{"formula": "lithium strontium phosphide (LiSrP)", "sg": "#187", "case": "(112̄0) face, film thickness 6.4 Å", "xc": "r2SCAN meta-GGA", "E_vac − E_VBM [eV]": 3.27}
{"formula": "strontium bismuth bromide (Sr₄BiBr₅)", "sg": "#12", "case": "(010) face, film thickness 9.2 Å", "xc": "HSE06 hybrid DFT", "E_vac − E_VBM [eV]": 4.06}
{"formula": "strontium hexafluorogermanate(110) surface", "sg": "#225", "case": "film thickness 5.9 Å", "xc": "DFT (PBEsol)", "E_vac − E_VBM [eV]": 8.54}
{"formula": "Sr₂AgO₂Br(112̄0) surface", "sg": "#166", "case": "film thickness 6.0 Å", "xc": "r2SCAN meta-GGA", "E_vac − E_VBM [eV]": 3.91}